Calculated properties

[PBEsol] Hf2C (R-3m): intrinsic resistivity at 300 K = 23.5 μΩ-cm